Calculated properties

At the PBE+D3(BJ) level, monoclinic ZrTiCl₈ (space group P2) shows an incompressibility of 13 GPa.
According to MACE-MPA-0 (machine-learned potential), monoclinic LaYNb₂O₈ (space group C2) has an incompressibility of 120 GPa.
At the DFT-PBEsol level, tetragonal BaNi₂PAs (space group I4mm) shows an incompressibility of 78 GPa.
According to PBE+D3(BJ), monoclinic HfZr₂SSe₅ (space group Cm) has an incompressibility of 37 GPa.
According to GFN1-xTB (tight binding), tetragonal Al₂AsP (space group P-4m2) has an incompressibility of 69 GPa.
According to DFT-PBEsol, TaNbC2 (space group P4/mmm) has an incompressibility of 334 GPa.
At the DFT-PBE level, rhombohedral Cs₂ClBr (space group R-3m) shows an incompressibility of 11 GPa.
According to MACE-MPA-0 (machine-learned potential), orthorhombic ZrTaIr₂Si₂ (space group Pmn2₁) has an incompressibility of 238 GPa.
According to Stillinger-Weber (force field), orthorhombic Hg₂ZnS₃ (space group Imm2) has an incompressibility of 70 GPa.
According to PBEsol+D3, tetragonal Ga₂SbP (space group P-4m2) has an incompressibility of 68 GPa.
According to DFT (LDA), tetragonal Zn₂SiGeP₄ (space group I-4) has an incompressibility of 94 GPa.
At the PET-OMat-S (machine-learned potential) level, orthorhombic GaAlAsSb (space group Pmm2) shows an incompressibility of 53 GPa.
According to DFT (r2SCAN), cubic Si₃Ge₅ (space group P-43m) has an incompressibility of 83 GPa.
According to PET-OMat-S (machine-learned potential), tetragonal CoCuAl₂ (space group P4/mmm) has an incompressibility of 140 GPa.
According to PET-OMat-S (machine-learned potential), orthorhombic Mo₂ZrTiO₈ (space group C222) has an incompressibility of 166 GPa.
At the DFT-PBEsol level, orthorhombic In₃NPAs (space group Imm2) shows an incompressibility of 77 GPa.